Computed values

Task: estimate the HSE06 ΔSCF on r2SCAN geometries result for an O atom (neighbours In at 2.14 Å (which has 6 O), In at 2.20 Å (5 O), In at 2.21 Å (6 O), In at 2.23 Å (6 O); 3.87 Å from the defect) at interstitial H (charge -1; as H on metal; nearest metals In at 1.9 Å, In at 2.0 Å, In at 2.7 Å, In at 2.9 Å and In at 3.4 Å) in amorphous In-Zn oxide (In:Zn = 5:1) (remark: not checked against measurements; a learned potential made the glass; usually not the lowest form at this charge; includes a lasting rearrangement of the glass; without the cell's charged background, about 0.2 eV higher per unit of positive charge).
Answer: O 1s XPS binding energy shift vs. the mean over O atoms in the defect-free film -0.07 eV

Task: estimate the HSE06 ΔSCF on r2SCAN geometries result for an O atom (neighbours In at 2.10 Å (which has 5 O), In at 2.18 Å (5 O), In at 2.18 Å (5 O), In at 2.52 Å (6 O); 2.43 Å from the defect) at an O vacancy holding two H (charge 0; as two H on metals; the missing O was bonded to 3 In; nearest metals In at 1.9 Å, In at 2.2 Å, In at 2.3 Å, Zn at 2.9 Å and Zn at 3.2 Å) in amorphous indium gallium zinc oxide with an atomic ratio of In:Ga:Zn = 4:2:3 (remark: not checked against measurements; a learned potential made the glass).
Answer: O 1s XPS binding energy shift vs. the mean over O atoms in the defect-free film -0.74 eV

Q: What does HSE06 ΔSCF on r2SCAN+rVV10 geometries give for an O atom (in C13H17HfO; bonded to C and Hf) of the adsorbed product of the step Si-H* + Hf(MeCp)2Me(OMe) → Si-Hf(MeCp)2(OMe)* + CH4 on H-terminated Si(100)-(2×1) (one H per dimer atom) (adsorbate coverage of 0.85 per nm²) (remark: not checked against measurements; the product may have lower forms)?
A: The core-level O 1s binding-energy shift (relative to O bonded to C and Hf in gaseous Hf(MeCp)2Me(OMe)) is -0.24 eV.

Task: estimate the HSE06 ΔSCF on r2SCAN geometries result for Li_Zr in baddeleyite (ZrO2) (charge -3, atom: O with 2 Zr at 1.97 to 2.05 Å and 1 Li at 2.02 Å, 2.0 Å from the defect) (remark: such values missed their lab check).
Answer: O 1s BE shift referenced to the same crystallographic site in the pristine host -1.20 eV and O 1s XPS chemical shift vs. the mean of all oxygen sites in the defect-free crystal -1.45 eV

Task: estimate the LAK ΔSCF on r2SCAN geometries result for an O atom (neighbours Ga at 1.83 Å (which has 4 O), Zn at 1.93 Å (3 O), Zn at 2.01 Å (4 O); 3.04 Å from the defect) at interstitial H (charge -1; as H on metal; nearest metals Zn at 1.7 Å, Zn at 1.7 Å, Ga at 2.8 Å, Zn at 3.4 Å and Ga at 3.5 Å) in amorphous InGaZnO4 (a-InGaZnO4) (remark: not checked against measurements; a learned potential made the glass; usually not the lowest form at this charge; includes a lasting rearrangement of the glass; without the cell's charged background, about 0.2 eV higher per unit of positive charge).
Answer: O 1s XPS binding energy shift vs. the mean over O atoms in the defect-free film -0.29 eV

Q: What does r2SCAN ΔSCF give for an O atom (neighbours Zn at 2.01 Å (which has 4 O), Zn at 2.05 Å (4 O), In at 2.18 Å (6 O), In at 2.19 Å (6 O)) in amorphous In-Zn-O with In:Zn = 1:1 (no defects, quench #1) (remark: not checked against measurements; a learned potential made the glass)?
A: The O 1s XPS binding energy shift vs. the mean over O atoms in the defect-free film is -0.24 eV.

Task: estimate the PBEsol ΔSCF on HSE06 geometries result for an O atom (bonded to 3 Si at 1.74 to 1.83 Å; 1.8 Å from the defect's centre; 6.1 Å into the amorphous SiO2 from the interface) at a Si dangling bond (backed by three O) (charge +1; 4.3 Å into the amorphous SiO2 from the interface) in a stack of model 4 of the SiO2/Si(001) interface (remark: atoms' shifts narrowly missed their lab check; one small model of the interface; a final state kept from drawing electrons into an empty level).
Answer: O 1s XPS peak shift toward higher binding energy from the average position inside the amorphous SiO2 before the defect is introduced 2.68 eV, O 1s ΔBE (initial-state part, ref. mean BE inside a-SiO2 without the defect) 3.07 eV and core-hole relaxation contribution to the O 1s chemical shift vs. the defect-free a-SiO2 interior average -0.39 eV

Q: What does r2SCAN ΔSCF on r2SCAN+rVV10 geometries give for an O atom (in Cl3HOW; bonded to H and W) of the adsorbed product of the step O-WCl4* + H2O → O-WCl3(OH)* + HCl (earlier: WCl5 binds at O-H and loses Cl as HCl) on silanol-terminated SiO2 (α-cristobalite, (101) face) with 4.9 single ≡Si–OH sites per nm² (adsorbate coverage of 0.61 per nm²) (remark: not checked against measurements; the product may have lower forms; less sure, as electrons probably drifted into a level that the hole pulls down)?
A: The O 1s chemical shift referenced to the oxygen atom bonded to 2 H in the free H2O molecule is -1.86 eV and the final-state effect on the O 1s core-electron binding energy shift from O bonded to 2 H in gaseous H2O is -3.24 eV.

Task: estimate the r2SCAN ΔSCF on HSE06 geometries result for an O atom (bonded to 1 Si at 1.61 Å and 1 Al at 1.74 Å with an angle of 132°; 5.3 Å from the defect's centre; 0.5 Å into the amorphous Al2O3 from the interface) at an O vacancy (charge 0; 0.6 Å into the amorphous Al2O3 from the interface) in a stack of amorphous Al2O3 film on amorphous SiO2 (remark: atoms' shifts narrowly missed their lab check; one small model of the interface).
Answer: O 1s XPS peak shift toward higher binding energy from the average position inside the amorphous Al2O3 before the defect is introduced -0.05 eV

Task: estimate the PBEsol ΔSCF on HSE06 geometries result for an O atom (bonded to 1 Si at 1.58 Å and 1 In at 1.98 Å with an angle of 141°; 0.2 Å into the amorphous InGaZnO4 from the interface) in a stack of amorphous SiO2 on amorphous InGaZnO4 (model 2) (remark: atoms' shifts narrowly missed their lab check; one small model of the interface).
Answer: O 1s binding energy shift relative to the average inside the amorphous InGaZnO4 0.31 eV, O 1s binding-energy shift in the initial-state approximation, referenced to the mean line inside the amorphous InGaZnO4 layer -0.61 eV and final-state (relaxation) component of the O 1s chemical shift referenced to the mean peak position inside the amorphous InGaZnO4 0.92 eV

Task: estimate the LAK ΔSCF on r2SCAN geometries result for an O atom (of a hydroxyl; neighbours Zn at 2.01 Å (which has 4 O), Zn at 2.02 Å (4 O), Zn at 2.17 Å (4 O); H at 0.974 Å; 0.97 Å from the defect) at an O vacancy holding two H (charge +2; as one H on metal and a hydroxyl; the missing O was bonded to 1 Ga and 2 Zn; nearest metals Ga at 1.8 Å, Zn at 1.9 Å, Zn at 2.9 Å, Ga at 3.3 Å and Zn at 3.4 Å) in amorphous indium gallium zinc oxide with an atomic ratio of In:Ga:Zn = 1:1:4 (remark: a learned potential made the glass; without the cell's charged background, about 0.2 eV higher per unit of positive charge).
Answer: O 1s XPS binding energy shift vs. the mean over O atoms in the defect-free film 1.88 eV

Task: estimate the r2SCAN ΔSCF on HSE06 geometries result for the mean line of the regular O atoms inside the amorphous HfO2 in a stack of La-doped HfO2/SiO2/Si(001) (remark: one small model of the interface; includes this model's interface dipole).
Answer: O 1s core-level shift (CLS) from the average BE inside the amorphous SiO2 covering the channel's upper face -2.19 eV